[r2SCAN+rVV10] HgAsP (space group No. 5): vib. free energy (50 K) = 26 meV atom⁻¹, vib. free energy (100 K) = 19 meV atom⁻¹, vib. free energy (200 K) = -9 meV atom⁻¹, vib. free energy (298 K) = -48 meV atom⁻¹, vib. free energy (600 K) = -209 meV atom⁻¹, vib. free energy (1000 K) = -482 meV atom⁻¹
[DFT (r2SCAN)] Sc6Al2N (space group No. 225): vib. free energy (50 K) = 42 meV atom⁻¹, vib. free energy (100 K) = 40 meV atom⁻¹, vib. free energy (200 K) = 27 meV atom⁻¹, vib. free energy (298 K) = 4 meV atom⁻¹, vib. free energy (600 K) = -107 meV atom⁻¹, vib. free energy (1000 K) = -313 meV atom⁻¹
[r2SCAN+rVV10] CdSnAsP (space group No. 160): vib. free energy (200 K) = 2 meV atom⁻¹
[r2SCAN+rVV10] PdSe6Br2 (space group No. 2): vib. free energy (200 K) = -9 meV atom⁻¹
[DFT (r2SCAN)] Ti3TaC4 (space group No. 65): vib. free energy (600 K) = -7 meV atom⁻¹
[r2SCAN+rVV10] SiSeS (space group Ima2): vib. free energy (298 K) = 0.0 meV atom⁻¹
[r2SCAN+rVV10] wurtzite GaSb (space group P63mc): vib. free energy (200 K) = -2 meV atom⁻¹
[DFT (r2SCAN)] HgGa4As4S (space group No. 160): vib. free energy (200 K) = 7 meV atom⁻¹